DFT results

At the LAK level, trigonal stannous selenide (SnSe) (No. 156) shows a calculated E_g of 0.00 eV. In the lab, SnSe (orthorhombic, Pnma) shows a band gap of 0.9 eV. According to HSE06, CaFe2I6 (C2/m) has a calculated E_g of 2.84 eV. At the TPSS level, trigonal barium tin telluride BaSn2Te3 (No. 164) shows a ΔH_f of -0.80 eV atom⁻¹. At the PET-OMat-S+D3(BJ) (machine-learned potential) level, Cu2TeI2Br4 (P-1) shows a B_0 of 18 GPa.